Formula, Symmetry, System, Theory, Remark, Result, lab value
YNiSiN, "P4/nmm, #129", -, GGA-PBEsol, -, formation energy -1.23 eV per atom, -
(11-20) CsRb3Au4 surface, "R-3m, #166", 11.5 Å thick layer, optPBE-vdW, -, ionization potential 3.90 eV, -
Hf3S3Se2Te, "Cm, #8", "2D sheet, 2-layer", HSE06+D3, -, calculated smallest direct gap 0.834 eV, -
SrGd2Al2O7, I4/mmm, -, r²SCAN, -, calculated widest gap near the Fermi level 3.724 eV; calculated gap between filled and empty levels 3.724 eV, -
SiGe, "P-6m2, #187", "V_Ge⁰ (site 2 of 3), 36-atom supercell, Ge-rich conditions", optB88-vdW, doubtful: it includes the strain energy of another functional's geometry, formation energy 2.70 eV, -
WGa4, Im-3m, -, r²SCAN, -, lattice constant a 5.844 Å, -
ZrInTe, I4/mmm, "(100) surface, 6.0 Å film", HSE12s, -, calculated band gap 0.00 eV, -
BaPbTa15O32, "R3, #146", -, HSE, doubtful: the cell and its end members may not have kept one structure, energy of mixing from Ba2Ta15O32 and Pb2Ta15O32 in the R-3 structure 1.341 meV/atom, -
CdIn4P4Se, "R3m, #160", -, PET-OMat-S (machine-learned potential), -, elastic constant C44 23.45 GPa; Poisson's ratio (Hill average) 0.287; longitudinal speed of sound in a polycrystal 4.393 km/s; transverse speed of sound in a polycrystal 2.399 km/s; elastic Debye temperature 265.3 K, -
(110) MnFePtNi3 surface, "P4mm, #99", 3.7 Å thick layer, GGA-PBEsol, -, density of states within about 0.2 eV of the Fermi level 1.019 states/eV per atom; spin polarisation near the Fermi level -48.30 %; largest spin moment on one atom 3.776 μB, -
Mg2La3Al7, "R-3m, #166", "In_Al (7-fold site), site fraction 1/28", HSE, -, density of states within about 0.4 eV of the Fermi level 0.327 states/eV per atom, -
CoNi2Te2, Ibam, "(110) surface, 10.3 Å film", r²SCAN, -, density of states within about 0.2 eV of the Fermi level 0.710 states/eV per atom, -
LaY2Ir7Cu2, "C2/m, #12", "Lu_Y, site fraction 1/6", GGA-PBEsol, -, substitution energy 0.02 eV, -
B5P2AsSb2, R3m, "Sn substituting for Sb (site 2 of 2), 1 in 6", optB88-vdW, -, calculated gap between filled and empty levels 0.000 eV, -
Rb2KMnF6, "I4/m, #87", -, DD-RSH-CAM, -, calculated widest gap near the Fermi level 9.614 eV; calculated gap between filled and empty levels 9.614 eV; largest spin moment on one atom 3.848 μB, -
Pd12In3Sb, P4/mmm, "neutral Pd vacancy (site 1 of 5), 32-atom cell", r²SCAN, -, density of states within about 0.4 eV of the Fermi level 0.561 states/eV per atom, -
(010) Pd5Au4Ag2 surface, "P-1, #2", 14.5 Å thick layer, GGA-PBEsol, -, density of states within about 0.2 eV of the Fermi level 0.667 states/eV per atom, -
TiPSe, -, "slab model of the (001) surface, thickness t ≈ 12 Å (ordered-cell indices), Te substitution at the outermost Se sites", r²SCAN, -, work function 5.01 eV, -
D024 TiPd3, -, -, optB86b-vdW, -, density of states within about 0.4 eV of the Fermi level 0.538 states/eV per atom, -
CsLiMgS2, I-4m2, "neutral Cs vacancy, 25-atom cell", GGA-PBEsol, "doubtful: the moment doesn't fit the electron count, so bands are partly filled on this k-mesh", net spin moment of the cell 0.855 μB; largest spin moment on one atom 0.079 μB, -
H2Pb3O3I2, "P-1, #2", -, DD-RSH-CAM, -, calculated widest gap near the Fermi level 3.719 eV; calculated gap between filled and empty levels 3.719 eV, -
(10-11) strontium titanate surface, "R-3, #148", 13.3 Å thick layer, GGA-PBEsol, -, electron affinity 1.21 eV, SrTiO3 (Pm-3m): electron affinity 3.9 eV
RhSn2, I4/mcm, "(101) surface, 10.6 Å film", rev-vdW-DF2, -, work function 4.57 eV, -
TiNi2, "P63/mmc, #194", -, HSE, doubtful: it includes the strain energy of another functional's geometry, formation energy -0.20 eV per atom, -